DFT results

| Formula | Symmetry | System | Functional | Remark | Result | observed |
|---|---|---|---|---|---|---|
| CrTi2N3 | Immm, #71 | (010) surface plane, 6.3 Å film | DFT-PBEsol | - | net magnetic moment 0.37 μB/atom | - |
| HfTiSi2 | P21/m | (110) surface, 9.0 Å film | DFT-r2SCAN | - | computed band gap 0.00 eV | - |
| MnCdTe2 | Cmmm, #65 | Bi(Te) (next to 4 Cd and 2 Mn), 1 in 16 | DFT-PBE | - | substitution energy 1.28 eV | - |
| half-Heusler CoZrSb | - | - | DFT-PBEsol | - | mean electron effective mass 1.67 m_e | - |
| Al3In2N5 | R-3m, #166 | - | DFT (LDA) | - | computed widest gap near the Fermi level 1.849 eV; computed gap between filled and empty levels 1.849 eV | - |
| SnPbSSe | Pmm2, #25 | Bi(Se), 1 in 8 | DFT-PBEsol | - | computed gap between filled and empty levels 0.000 eV | - |
| Cu3Pd2 | P4/mmm, #123 | - | LAK | doubtful | density of states within about 0.4 eV of the Fermi level 0.378 states/eV per atom | - |
| WTaS4 | Cm, #8 | - | r2SCAN+rVV10 | - | density of states within about 0.2 eV of the Fermi level 0.354 states/eV per atom | - |
| InGa3Se4 | - | Zn substituting for In in a sheet, 1 in 4 | DFT-r2SCAN | - | net spin moment of the cell 1 μB; largest spin moment on one atom 0.103 μB | - |
| ZrHfS3Te | P3m1, #156 | Nb(Hf), 1 in 4 | PET-OMAD-S (machine-learned potential) | doubtful: it includes the strain energy of another functional's geometry | substitution energy 2.22 eV | - |
| InBr | Cmcm, #63 | (010) surface plane, 18.1 Å film | DFT-r2SCAN | - | electron affinity 3.22 eV | - |
| w-InN | - | (11-20) surface plane, 5.3 Å film | DFT-PBE | doubtful: it includes the strain energy of another functional's geometry | surface energy 1.33 J/m2 | - |
| KCsF2 | P4/mmm, #123 | (110) surface plane, 5.7 Å film | DFT-r2SCAN | - | ionization energy 5.45 eV | - |
| GeBi2Te4 | R-3m, #166 | - | r2SCAN+rVV10 | doubtful: it includes the strain energy of another functional's geometry | formation energy -0.20 eV/atom | formation enthalpy = -114 kJ/mol |
| AlLaO3 | I4/mcm, #140 | (100) surface plane, 8.1 Å film | DFT-PBE | - | ionization energy 6.07 eV | - |
| GaInSe2 | P63mc, #186 | 2D sheet, 3 layers | HSE06@PBE | - | computed band gap 1.37 eV | - |
| Ga4P2AsSb | Cm, #8 | (010) surface plane, 8.0 Å film | DFT-PBEsol | - | mean distance to the nearest neighbour 2.387 Å; distance between the film's outermost nuclei 7.010 Å; shortest distance between two atoms 2.322 Å | - |
| MoW3S6O2 | Cm, #8 | - | DFT (LDA) | - | mean electron effective mass 0.89 m_e | - |
| TiNb | Cmmm, #65 | (100) surface plane, 6.4 Å film | rev-vdW-DF2 | - | density of states within about 0.2 eV of the Fermi level 1.398 states/eV per atom | - |
| InHg | R-3m, #166 | (11-20) surface plane, 9.3 Å film | PBE+D3 | - | density of states within about 0.2 eV of the Fermi level 0.428 states/eV per atom | - |
| NiFeB | Ima2, #46 | (010) surface plane, 10.0 Å film | DFT (LDA) | doubtful: it includes the strain energy of another functional's geometry | surface energy 3.51 J/m2 | - |
| CdNa2S2 | Ibam, #72 | - | DFT-PBEsol | - | mean electronic relative permittivity 4.603; long-wavelength refractive index (mean over directions) 2.146 | - |
| WRuSi | P31m | As substituting for Si (3-fold site), 1 in 9 | DFT-r2SCAN | - | lattice constant a 6.160 Å; lattice constant c 3.842 Å; mean distance from the doped site to its 3 nearest neighbours 2.350 Å; change in volume per atom 0.691 % | - |
| wurtzite MgO | P63mc | (10-10) surface, 11.4 Å film | DFT-PBEsol | - | mean distance to the nearest neighbour 1.935 Å; distance between the film's outermost nuclei 9.387 Å; shortest distance between two atoms 1.886 Å | - |